AuSrSb [P-6m2], +1.6% strain applied along the [11-20] axis
functional: BEEF-vdW
density of electronic states g(E) within roughly 0.2 eV on either side of the Fermi level: 0.072 states/eV per atom
energy difference ΔE with respect to the unstrained lattice: 1.875 meV atom⁻¹
σ_uniaxial (tensile > 0): 1.265 GPa

Bi3GaAl2Rb3H3 [R3], +2% strain applied along the [1-100] axis
functional: HSE06
volume: 29 Å^3/atom

zinc-blende ZnS, applied [110]–[001] shear of +3%
functional: LDA
energy difference ΔE with respect to the unstrained lattice: 2.474 meV atom⁻¹
shear stress: 1.426 GPa

GaAlAsSb [R3m], +1.5% shear strain between [11-20] and [0001]
functional: PET-OMat-S (machine-learned potential)
energy difference ΔE with respect to the unstrained lattice: 0.557 meV atom⁻¹
shear stress: 0.435 GPa

Li2GeMoN4 [I-4], +2% biaxial strain in the (001) plane, other dimensions held
functional: PET-OMAD-S (machine-learned potential)
frequency of the lowest Γ-point optical mode (negative values denote imaginary frequencies): 240.9 cm^-1

CuAuBa2 [Fm-3m]
functional: vdW-DF2
remark: doubtful
mean Fermi speed: 4.458 10⁵ m/s

FeCuSrB2 [I-4m2]
functional: LDA
density of electronic states g(E) within roughly 0.2 eV on either side of the Fermi level: 0.659 states/eV per atom
maximum spin magnetic moment on a single atom: 0.000 Bohr magnetons

Ru2WNbTa2 [Cmmm]
functional: r2SCAN
calculated VBM–CBM gap: 0.0 eV

ScBiO3 [R3c]
functional: r2SCAN
heat of formation: -2.6 eV per atom

TiSr2GeO6 [Fm-3m]
functional: SOGGA
volume: 11 Å^3/atom

Sn2S3Te [P3m1]
functional: HSE12s
density of electronic states g(E) within roughly 0.2 eV on either side of the Fermi level: 0.206 states/eV per atom

AgPt4La [F-43m]
functional: optB88-vdW
heat of formation: -0.8 eV per atom